Simulation summary

BEEF-vdW gives the point defect Bi_Sb (site 3 of 3) in Cu1 Pd3 Sb4 Sr2 (space group P-4m2) (1/16 substitution) a N(E) within ~0.4 eV of E_F of 0.399 states/eV per atom.
PBEsol gives the Au2 Nb1(11-20) surface (space group P6/mmm) (film thickness 4.6 Å) an electron work function of 5.12 eV.
HISS+SOC predicts that the K2 Na1 O4 Sb1(100) surface (space group I-4) (film thickness 9.2 Å) has a calculated energy gap of 5.20 eV.
LDA gives the point defect Hᵢ[0] in Cr3 V13 (space group Amm2) (supercell of 32 atoms, under chromium-rich conditions) (remark: doubtful: it includes the strain energy of another functional's geometry) a formation enthalpy of -0.88 eV.
revPBE0 predicts that Na2CaGeBr6 (space group R3) has a calculated widest band gap in the vicinity of the Fermi level of 5.162 eV and a calculated highest occupied to lowest unoccupied eigenvalue gap of 5.162 eV.
r2SCAN+SOC predicts that Hf substituting for Ca (15-fold site) in Ca3Cu8Ga3 (space group P-1) (1 in 6) (remark: doubtful: it includes the strain energy of another functional's geometry) has a substitution energy of -0.17 eV.
r2SCAN gives the Mg1 N1 Sc2(11-20) surface (space group P6₃/mmc) (film thickness 6.4 Å) an electron work function of 3.16 eV.
MACE-MPA-0 (machine-learned potential) gives the Cu2 Li2 S4 Ti1(001) surface (space group I-42m) (film thickness 22.5 Å) a surface energy σ of 0.37 J m⁻².
SG4 gives KLaSiSe4 (space group P21) a calculated widest band gap in the vicinity of the Fermi level of 2.070 eV and a calculated highest occupied to lowest unoccupied eigenvalue gap of 2.070 eV.
HSE06 predicts that a neutral As-on-Al antisite (site 2 of 7) in Al7P4As3 (space group Cm) (42-atom cell, from the pure elements) has a formation enthalpy of 3.04 eV.
r2SCAN predicts that the Ag1 Al3 Ni2(110) surface (space group P4/mmm) (film thickness 8.1 Å) has a surface energy σ of 1.49 J m⁻².
r2SCAN+rVV10 predicts that the point defect Al_Cd in Cd1 I4 Pb1 (space group C2/m) (1/6 substitution) has a substitution energy of 1.27 eV.
vdW-DF2 predicts that the point defect Mn_V in tetragonal ZnV₂O₄ (1/8 substitution) has a N(E) within ~0.4 eV of E_F of 0.593 states/eV per atom, an electron spin polarization in an energy window around E_F of -3.78 %, a total spin magnetic moment of the cell of 2.287 μ_B and a max. atomic spin moment m_s of 3.649 μ_B.
BEEF-vdW predicts that the point defect Pd_Mg (3-fold site) in hexagonal Mg₃BN₃ (1/24 substitution) (remark: doubtful) has a total spin magnetic moment of the cell of 0.365 μ_B and a max. atomic spin moment m_s of 0.166 μ_B.
PBEsol predicts that a neutral Ru vacancy in RuCo2Al3 (space group P4/mmm) (24-atom cell, from the pure elements) has a formation enthalpy of 1.31 eV.
r2SCAN gives Hf1 N2 Nb2 W1 (space group P4mm) a length of lattice vector a of 3.119 Å and a lattice parameter c of 8.224 Å.
optB88-vdW gives rock-salt ScSe a N(E) within ~0.4 eV of E_F of 0.679 states/eV per atom.
r2SCAN gives DyNi2Ge2 (space group I4/mmm) a mean atomic volume of 16.1 Å3/atom.
r2SCAN predicts that the Co4 Pt5 Zn1(110) surface (space group P4/mmm) (film thickness 5.7 Å) has a nearest-neighbor distance averaged over all atoms of 2.619 Å, a film thickness t from the outermost nuclear positions of 4.372 Å and a minimum distance between any two atoms of 2.590 Å.
PBEsol gives the point defect Ni_Pt in Pt1 Zn7 (space group Fm-3m) (1/4 substitution) a N(E) within ~0.4 eV of E_F of 0.251 states/eV per atom.
PBEsol predicts that the Bi2 Ca1 Sn2(001) surface (space group Cmcm) (film thickness 9.2 Å) has a surface energy σ of 0.53 J m⁻².
PBEsol predicts that the Cs1 Rb1 Se4 Y2(11-20) surface (space group P-6m2) (film thickness 8.4 Å) has an E_vac − E_CBM of 2.29 eV.
r2SCAN gives Sb substituting for Se (site 2 of 5) in Cd4Zn4S3Se5 (space group P3m1) (1 in 15) (remark: doubtful: the moment doesn't fit the electron count, so bands are partly filled on this k-mesh) a calculated widest band gap in the vicinity of the Fermi level of 0.474 eV and a calculated highest occupied to lowest unoccupied eigenvalue gap of 0.000 eV.
r2SCAN predicts that the point defect Rh_Pt in tetragonal Pt₂Si (1/16 substitution) (remark: doubtful: the cell's symmetry or starting geometry may have kept it from a lower structure) has a N(E) within ~0.4 eV of E_F of 0.380 states/eV per atom.